InGaS3 (space group P61), +2% biaxial strain in the (0001) plane; PET-OMAD-S (machine-learned potential); strain energy 2.986 meV per atom; half-trace of the in-plane stress tensor (compression negative) 0.950 GPa
trirutile-type Bi2MgO6, +3% [110] uniaxial strain; SevenNet-l3i5 (machine-learned potential); strain energy 7.145 meV per atom; stress along the uniaxial loading direction (positive for tension) 5.529 GPa
monoclinic BaNi2Sn2Sr (space group Cm, #8), (001) plane strained biaxially by +1.5%; PET-MAD-S 1.6 (machine-learned potential); strain energy 2.741 meV per atom; half-trace of the in-plane stress tensor (compression negative) 1.109 GPa
tetragonal CaCu4Mg2Sr (space group P4/mmm, #123), ε = +2% along [100], all other strain components zero; PET-OMAD-S (machine-learned potential); strain energy 1.461 meV per atom; stress along the uniaxial loading direction (positive for tension) 1.204 GPa
Pb3Si3N8 (space group P-6), +1.6% biaxial strain in the (0001) plane; MS1; strain energy 4.314 meV per atom; half-trace of the in-plane stress tensor (compression negative) 3.630 GPa
monoclinic AlCoFe2Sc2 (space group C2/m, #12), (100) plane strained biaxially by -1%; SevenNet-l3i5 (machine-learned potential); strain energy 1.390 meV per atom; half-trace of the in-plane stress tensor (compression negative) -1.534 GPa
A15 V3Si (space group Pm-3n), +0.75% shear strain between [110] and [001]; MACE-MPA-0 (machine-learned potential); strain energy 0.165 meV per atom; τ_shear 0.556 GPa
hexagonal GeSi (space group P-6m2, #187), (10-10) plane strained biaxially by +1.5%; PET-MAD-S 1.6 (machine-learned potential); strain energy 5.260 meV per atom; half-trace of the in-plane stress tensor (compression negative) 2.496 GPa
cubic S2Ti, -1.6% [001] uniaxial strain; r²SCAN-L; strain energy 1.096 meV per atom; stress along the uniaxial loading direction (positive for tension) -0.968 GPa
triclinic C8H6N2O2Te4 (space group P-1, #2), (010) plane strained biaxially by -2%; HSE06+D3(BJ); strain energy 0.509 meV per atom; half-trace of the in-plane stress tensor (compression negative) -0.490 GPa
W3MoCu2Al10 (space group P4/mmm), +1% biaxial strain in the (001) plane, other dimensions held; PBEsol; strain energy 3.551 meV per atom; half-trace of the in-plane stress tensor (compression negative) 3.958 GPa
cubic Ni7Si (space group Fm-3m, #225), -2.4% [111] uniaxial strain; SevenNet-l3i5 (machine-learned potential); strain energy 5.435 meV per atom; stress along the uniaxial loading direction (positive for tension) -6.773 GPa
In3Al2As2Sb3 (space group Cm), -1% biaxial strain in the (001) plane; PBEsol; strain energy 1.625 meV per atom; half-trace of the in-plane stress tensor (compression negative) -0.878 GPa
tetragonal beta-Bi2O3, (001) plane strained biaxially by -0.5%; r2SCAN; strain energy 0.406 meV per atom; half-trace of the in-plane stress tensor (compression negative) -0.437 GPa
orthorhombic Ga2SeTe2 (space group Imm2, #44), +1.5% [100] uniaxial strain; PBEsol; strain energy 1.165 meV per atom; stress along the uniaxial loading direction (positive for tension) 0.920 GPa
Co5Cu3 (space group R-3m), +0.75% biaxial strain in the (0001) plane; PET-OMat-S (machine-learned potential); strain energy 1.449 meV per atom; half-trace of the in-plane stress tensor (compression negative) 2.712 GPa
W4Cr9 (space group R-3m), -0.8% biaxial strain in the (0001) plane; MACE-MPA-0 (machine-learned potential); strain energy 1.926 meV per atom; half-trace of the in-plane stress tensor (compression negative) -3.013 GPa
L12 Pd3Sn (space group Pm-3m), -2% biaxial strain in the (001) plane; PET-OMat-S (machine-learned potential); strain energy 8.162 meV per atom; half-trace of the in-plane stress tensor (compression negative) -4.212 GPa
Cs3RbOI2 (space group Immm), +2% biaxial strain in the (001) plane; PET-OMat-S (machine-learned potential); strain energy 2.340 meV per atom; half-trace of the in-plane stress tensor (compression negative) 0.381 GPa
CoFeIP, 2D sheet, +2% equibiaxial in-plane strain; PBEsol (remark: doubtful); strain energy 7.444 meV per atom; mean in-plane stress (σxx + σyy)/2 (negative in compression) 1.798 N/m
4H-Ag (space group P63/mmc), +2% uniaxial strain along [11-20], other dimensions held; GFN1-xTB (tight binding); strain energy 3.590 meV per atom; stress along the uniaxial loading direction (positive for tension) 2.712 GPa
D023 InPd3, (110) plane strained biaxially by -1%; PET-OMAD-S (machine-learned potential); strain energy 2.054 meV per atom; half-trace of the in-plane stress tensor (compression negative) -2.087 GPa
rhombohedral Mg2O6SbY (space group R3, #146), +2.4% shear deformation between [0001] and [1-100]; r2SCAN; strain energy 1.853 meV per atom; τ_shear 2.094 GPa
orthorhombic C2N2Te3 (space group Pnma, #62), (100) plane strained biaxially by +1.2%; r²SCAN+D3(BJ); strain energy 0.486 meV per atom; half-trace of the in-plane stress tensor (compression negative) 0.256 GPa